DFT results

Task: estimate the PET-MAD, by classical dynamics result for Li3(SO4)Br (P63mc) (element: Li, temperature: 600, vacancies: 2) (remark: the mean slope of a curved Arrhenius plot).
Answer: activation energy for Li diffusion with 2% Li vacancies from MD with a universal potential 0.57 eV